First-principles data

When a vacant O site adjacent to Cl at the O position in monoclinic O2Zr (charge -2, spin 1/2, on the O site with 4 Zr at a mean 2.21 Å and the O site with 3 Zr at a mean 2.09 Å, about C1 symmetry, nucleus: Zr with 6 O at 2.06 to 2.26 Å, 3.47 Å from the atom with the most spin) is calculated with PBEsol on HSE06 geometries (remark: hardly checked against measurements for such a metal; much of the isotropic part may be the PAW potential's error; the isotropic part is numerically unsure by about 3 MHz; the orbital term is left out, and may be large; the isotropic part lacks core polarization), the isotropic hyperfine parameter a for zirconium-91 is -3.80 MHz. When an N atom (bonded to O, and to Si and Ni of the surface) of intact adsorbed NO on pristine (010) facet of Pnma NiSi (smallest lattice constant b) (coverage 0.89 per nm²) is calculated with r2SCAN ΔSCF on r2SCAN+rVV10 geometries (remark: its lab check passed, but had no case like this; the thin slab distorts; the surface is metastable, as it has a lower form; at best metastable, as a reacted form is lower), the Fermi-referenced N 1s XPS binding energy calibrated to a single measured peak is 397.88 eV. When Hf0.5Zr0.5O2:In,Ta (6.25 and 6.25 cat%, respectively) in the monoclinic P21/c phase (stress-free, one quasi-random Hf14Zr14In2Ta2O64 cell) is calculated with r²SCAN (remark: not checked against measurements), the mean electronic dielectric constant is 4.73. When Cu3Ti (space group Pmmn, No. 59) (r2SCAN structure, axes a < c < b) is calculated with LAK, the resistivity–mean free path product for transport along a, constant-λ approximation is 15.6 ×10⁻¹⁶ Ω m², the product of bulk resistivity and electron mean free path for current along b, with constant mean free path is 8.09 ×10⁻¹⁶ Ω m², the product of bulk resistivity and electron mean free path for current along c, with constant mean free path is 17.6 ×10⁻¹⁶ Ω m² and the ρλ (constant λ, from direction-averaged σ) is 12.3 ×10⁻¹⁶ Ω m². When Ag5 cluster adsorbed on clean ZrN(100) (lowest form found, unreacted with the surface) is calculated with PBEsol (remark: the same calculation in r2SCAN+rVV10 missed its lab check; a larger cell may hold a lower, longer shape), the Eb/n relative to isolated adatoms (positive = attractive) is 0.39 eV, the energy required to detach a single atom from the cluster onto the bare surface as an isolated adatom is 0.44 eV, the formation energy per atom relative to the bulk metal is 0.76 eV, the binding energy per atom relative to free atoms (positive = bound) is 2.33 eV and the energy required to break up into separate 3- and 2-atom clusters on the surface is 1.14 eV. We ran transition-state theory on r2SCAN+rVV10 on the reaction O-H* + AlMe3 → O-AlMe2* + CH4 (AlMe3 = trimethylaluminium) at a full inhibitor layer of bis(dimethylamino)dimethylsilane (bound by SiMe2(NMe2)2 + H* → SiC4H12N* + C2H7N; 1.8 per nm²) on a-Al2O3 with an OH site density of 7.2 sites/nm² (1.11 nm² cell, gas at 10 Pa) (remark: not checked against measurements; one patch of a glass that a learned potential made; the slab has a lower form; with estimated vibrations) and found that its log10(k_des/s⁻¹) of the gaseous product at 250 °C is 12.0 and its decadic logarithm of the reaction probability per incident molecule at 250 °C is -1.2. We ran r2SCAN with half a core hole on an O atom (neighbours In at 2.06 Å (which has 5 O), In at 2.07 Å (6 O), In at 2.12 Å (5 O), Zn at 2.48 Å (5 O)) in a-In–Ga–Zn–O with cation ratio In:Ga:Zn = 4:1:1 (defect-free, quenched sample 4, 1 eV broadening, energy scale calibrated to ZnO's measured peak) (remark: not checked against measurements; a learned potential made the glass) and found that its O K-edge absorption cross section at the 1st of 3 peaks is 1.10 Mb, its O K-edge absorption cross section at the 2nd of 3 peaks is 0.87 Mb and its O K-edge NEXAFS cross section at the 3rd of 3 maxima is 0.83 Mb. When one Pb atom on a freestanding ML h-BN membrane with a single B-site vacancy (V_B) (at the transition state for passing through) is calculated with r2SCAN+rVV10, the perpendicular distance from the mid-plane of the sheet is 0.63 angstrom, the q_Bader(Pb) is 1.37 e, the Hirshfeld spin population of Pb, N↑ − N↓ is 0.29 μ_B, the total magnetic moment is 1 μ_B, the minimum Pb–N distance is 2.06 angstrom and the sheet distortion energy (E_dist) is 2.50 eV. When the gas-phase silylation reaction Ta(CH3)3Cl2 + SiH4 → Ta(SiH3)(CH3)3Cl + HCl is calculated with ωB97X-D3(BJ), the molar activation entropy from infinitely separated reactants along the singlet reaction path at 1 bar and 298 K is -139.8 J/(mol K) and the ΔE_ZPE (singlet TS minus separated reactants) is 0.8 kJ/mol. When the 180° polarization domain wall on the (110) plane of orthorhombic Hf0.5Zr0.5O2 (space group No. 29, Pca2_1) (a twin that exchanges a and b, by the operation (b,a,-c), cations ordered in planes that alternate along c) is calculated with r2SCAN+rVV10 (remark: not checked against measurements), the wall energy is 520.3 mJ/m², the domain-wall migration barrier for a one-step shift of the whole wall, with O staying in its cation tetrahedron is 106.7 mJ/m², the field that eliminates the Peierls barrier for rigid wall motion at 0 K, with oxygen retained in its cation tetrahedron is 13 MV/cm, the polarisation change across the wall, with oxygen remaining in its cation tetrahedron is 107.8 μC cm⁻² and the wall-normal expansion is 5 pm. When gaseous SnF3(OH) (name: trifluoro(hydroxo)tin) is calculated with ωB97M-V//ωB97X-D3(BJ), the O 2p weight in the hole orbital created by vertical ionization is 93 %, the F 2p weight in the hole orbital created by vertical ionization is 5 % and the root-mean-square radius of the orbital emptied on vertical ionisation is 1.1 angstrom. When antipolar orthorhombic (Pbca) Hf0.5Zr0.5O2 with Y on 6.25% of the cation sites and compensating vacancies on 1.56% of the O sites (clamped to the polar phase's (001) plane at -1% biaxial strain, in its own lowest orientation, one quasi-random Hf15Zr15Y2O63 cell) is calculated with r2SCAN+rVV10, the CN_eff(Y) is 6.4, the d_mean(Y), bond length is 2.250 angstrom, the CN_eff(Hf) is 6.8, the d_mean(Hf), bond length is 2.127 angstrom, the CN_eff(Zr) is 6.7 and the d_mean(Zr), bond length is 2.140 angstrom. We ran ωB97M(2)//PBE0-D3(BJ) on the gas-phase reaction Zr(iBu)4 → ZrH(iBu)3 + Me2C=CH2 (remark: not checked against measurements; the saddle lies below the separated products) and found that its Δ‡H at 298 K (one step) is 95.8 kJ/mol. We ran r²SCAN on an In atom (bonded to 5 O; 2.72 Å from the defect) at interstitial H (charge -1; as a hydroxyl; nearest metals Zn at 2.5 Å, In at 2.7 Å, In at 2.7 Å, Ga at 2.9 Å and Ga at 3.6 Å) in low-density a-InGaZnO4 model with ρ = 4.75 g·cm⁻³ (remark: not checked against measurements; a learned potential made the glass; it may ionize in a larger cell; metals trap two of the electrons, and in HSE06 such forms are almost never as stable as charge +1; without the cell's charged background, about 0.2 eV higher per unit of positive charge; with the core hole its sign may differ) and found that its In 1s binding energy shift in the initial-state approximation, relative to the In mean in the pristine film is -0.37 eV and its defect-induced initial-state shift in the In 1s binding energy of the same atom is 0.04 eV. We ran PBEsol on r2SCAN geometries on one impact of a neutral 25 eV Ar atom on rearranged form of amorphous SiO2 with F (incident along the normal, on a line that passes 0.81 Å from F at the top and 1.47 Å from Si 1.3 Å below the top, slab at 0 K) (remark: not checked against measurements; one trajectory, not a mean; a learned potential made the glass) and found that its net energy change of the relaxed slab plus any departed species at rest, relative to the pristine slab and the free projectile is 2.65 eV. When the removal of one surface atom as SiBr(g) on initially bare Si0.5Ge0.5(100), with buckled dimers (p(2×2)), after adsorbing 3.3 Br per nm² (1.23 nm² cell) is calculated with r2SCAN+rVV10 (remark: not checked against measurements; an upper bound; one random arrangement of the alloy), the energy of removal at the most favourable site found, using surface ligands where any are needed is 4.87 eV. We ran PBEsol on r2SCAN+rVV10 geometries on a T-phase (P42/nmc) HfO2 (110) film with 6 layers of metal ions and vacuum on both sides (indexed on a 3.6 × 3.6 × 5.2 Å cell, with 2 H2O taken up on each face per 26 Å² cell) (remark: the same calculation in r2SCAN+rVV10 missed its lab check; it may have no barrier to the lower form; the bare film was held to its symmetry; only metastable) and found that its average adsorption energy E_ads per H2O molecule, referenced to the clean slab (negative if favourable) is -1.828 eV. When the aqueous conversion of [Zr(NH2O)(OH)3(H2O)2] (distorted pentagonal bipyramidal, singlet, ligand bound by 1 O on N and 1 amine N) to [Zr(NH2OH)(OH)4] (trigonal bipyramidal, singlet, ligand bound by 1 O on N, protonated at amine N) (balanced by liquid water; ligand, in any protonation state: hydroxylamine) is calculated with r2SCAN-D4/SMD//B3LYP-D4 with no outer waters (remark: not checked against measurements), the standard free energy change ΔG° at 25 °C is 4.8 kJ/mol. When oxygen vacancy in amorphous In–Ga–Zn–O (In:Ga:Zn = 3:1:2) (168-atom sample no. 7) is calculated with HSE06 (remark: a learned potential made the glass; not checked against measurements; the RPA puts such levels lower in energy), the CTL (+2/0) depth from the CBM, most stable site at each charge is -0.66 eV. When an antipolar Pbca Hf0.5Zr0.5O2 (201) slab in vacuum (5 cation layers) (indexed on a 10.0 × 5.2 × 5.1 Å cell, Hf and Zr in alternate planes, bare) is calculated with r2SCAN+rVV10 (remark: not checked against measurements; it may have no barrier to the lower form; only metastable), the mean QTAIM charge of the cations in cation plane 1 from the surface with the higher vacuum level is 2.59 e, the mean QTAIM charge of the cations in cation plane 2 from the surface with the higher vacuum level is 2.65 e, the mean QTAIM charge of the cations in cation plane 3 from the surface with the higher vacuum level is 2.66 e, the mean QTAIM charge of the cations in cation plane 4 from the surface with the higher vacuum level is 2.65 e and the mean QTAIM charge of the cations in cation plane 5 from the surface with the higher vacuum level is 2.59 e. When normal Si-Si bond near the interface between Si(001) and Si4O5N2 (0.1 Å into the amorphous Si4O5N2 from interface 2, total charge 0, reaction: Si-Si + HF → Si-F + H-Si) is calculated with r2SCAN+rVV10 + transition-state theory with a kT/h prefactor (remark: one path at one site in one model; not checked against measurements), the log10 of the reverse-reaction rate per second with zero-point vibrational energy correction, 125 °C is 1.2 and the log10 of the reverse-reaction rate per second with zero-point vibrational energy correction, 400 °C is 6.2. When (CH3)2NNH2 on β-Mo2N(001) with both Mo and N atoms in the terminating layer is calculated with rev-vdW-DF2 (remark: this method missed its lab check), the ΔE_ads (negative for stable adsorption) is -1.85 eV and the formation energy E_f with respect to gaseous CH4, NH3 and H2 is 1.54 eV. We ran ωB97M-V/SMD//B3LYP-D4 on the second transition state in the aqueous cleavage of the Si-N bond of Si(NH2)2(OH)-NHSiH3 (a cluster model of silicon nitride) by water (helped by NH4⁺) (3 further explicit waters, etchant at 1 mol/L, associative path; at this point: H transfer) and found that its Wiberg bond index of the Si–N bond to the leaving group is 0.53, its intrinsic atomic orbital partial charge on the central silicon atom is 1.77 e and its leaving N atom charge (IAO) is -1.06 e. We ran RPBE on Cd at the Al position in B2 AlRu (remark: not checked against measurements) and found that its one third of the trace of the isotropic elastic dipole tensor, Tr(P)/3 (positive if the defect expands the lattice) is 8.3 eV.